DFT results

Formula  Case  Functional  Remark  Result
Cl-covered Si₀.₅Ge₀.₅(100)(2×1) (two Cl per dimer, one on each atom)  one impact of a neutral 50 eV Kr atom, impinging normally, impact parameters 0.53 Å (Cl, 2.0 Å above the top) and 1.22 Å (Ge, at the top), slab 0 K, depth below the host's uppermost atom, negative if above  r2SCAN molecular dynamics  one trajectory, not a mean  distance from the projectile to its nearest atom (at 35.6 fs) 1.95 Å; distance from the projectile to its nearest atom (at 48.1 fs) 2.35 Å; distance from the projectile to its nearest atom (at 110 fs) 2.39 Å; distance from the projectile to its nearest atom (at 201.1 fs) 2.95 Å; distance from the projectile to its nearest atom (at 297.1 fs) 3.22 Å; distance from the projectile to its nearest atom (at 417.1 fs) 4.11 Å
H-passivated Si(111) (one H per top Si) after 7.8 per nm² of H-to-Br exchange  one impact of a neutral 25 eV Ar atom, impinging along the normal, aimed 0.1 Å from the highest Si, with the line 0.10 Å from an Br atom 2.2 Å over the top and 0.10 Å from an Si atom in the top level, surface at 0 K, depths below the host's highest atom (above it negative)  r2SCAN molecular dynamics  one trajectory, not a mean  distance from the projectile to its nearest atom (at 1.2 fs) 3.87 Å; distance from the projectile to its nearest atom (at 7.1 fs) 3.22 Å; distance from the projectile to its nearest atom (at 13 fs) 2.57 Å; distance from the projectile to its nearest atom (at 19.2 fs) 1.95 Å; distance from the projectile to its nearest atom (at 26.8 fs) 1.56 Å; distance from the projectile to its nearest atom (at 33.9 fs) 1.99 Å
rearranged form of amorphous SiO2 with F  one impact of a neutral 5 eV O atom, incident along the normal, aimed at a point 0.1 Å from the highest Si atom, on a line that passes 0.89 Å from F 0.8 Å above the top and 0.10 Å from Si 0.4 Å below the top, slab at 0 K, depths below the host's highest atom, negative above it  r2SCAN molecular dynamics  one trajectory, not a mean; a learned potential made the glass  distance from the projectile to its nearest atom (at 1.2 fs) 2.85 Å; distance from the projectile to its nearest atom (at 9.3 fs) 2.26 Å; distance from the projectile to its nearest atom (at 17.7 fs) 1.73 Å; distance from the projectile to its nearest atom (at 21.9 fs) 1.61 Å; distance from the projectile to its nearest atom (at 30.7 fs) 1.72 Å; distance from the projectile to its nearest atom (at 45 fs) 1.70 Å
NH₂- and NH-containing a-Si₃N₄ in a rearranged atomic configuration  one impact of a neutral 50 eV Ar atom, incident at 0° to the surface normal, trajectory 1.32 Å and 1.86 Å from two N atoms at 3.1 Å and 2.8 Å below the top respectively, 0 K slab, depth zero at the host's highest atom and increasing inward  r2SCAN molecular dynamics  one trajectory, not a mean; a learned potential made the glass  distance from the projectile to its nearest atom (at 25.9 fs) 1.41 Å; distance from the projectile to its nearest atom (at 32.7 fs) 1.86 Å; distance from the projectile to its nearest atom (at 60.8 fs) 2.48 Å; distance from the projectile to its nearest atom (at 107.5 fs) 2.46 Å; distance from the projectile to its nearest atom (at 176.9 fs) 2.62 Å; distance from the projectile to its nearest atom (at 219.8 fs) 2.91 Å
clean Mo(110) surface  one impact of a neutral 75 eV Ar atom, normal incidence, impact parameters 0.87 Å to top-layer Mo and 0.84 Å to Mo at depth 2.1 Å, slab at 0 K, depth measured from the topmost host atom, positive inward  r2SCAN molecular dynamics  one trajectory, not a mean  distance from the projectile to its nearest atom (at 0.7 fs) 4.21 Å; distance from the projectile to its nearest atom (at 4.1 fs) 3.58 Å; distance from the projectile to its nearest atom (at 7.5 fs) 2.95 Å; distance from the projectile to its nearest atom (at 10.9 fs) 2.34 Å; distance from the projectile to its nearest atom (at 14.4 fs) 1.76 Å; distance from the projectile to its nearest atom (at 18.4 fs) 1.36 Å
fluorinated m-HfO₂(1̄11) (18.3 F nm⁻²) after 2.3 nm⁻² O → 2 F exchanges  one impact of a neutral 25 eV Ar atom, θ = 0° from the surface normal, impact parameter b = 1.32 Å (F, height 1.0 Å) and 0.56 Å (Hf, depth 0.5 Å), T_slab = 0 K, depth = 0 at the topmost host atom, negative above  r2SCAN molecular dynamics  one trajectory, not a mean  distance from the projectile to its nearest atom (at 1.2 fs) 3.23 Å; distance from the projectile to its nearest atom (at 7.1 fs) 2.66 Å; distance from the projectile to its nearest atom (at 13 fs) 2.14 Å; distance from the projectile to its nearest atom (at 19 fs) 1.82 Å; distance from the projectile to its nearest atom (at 26.9 fs) 1.98 Å; distance from the projectile to its nearest atom (at 32.9 fs) 1.78 Å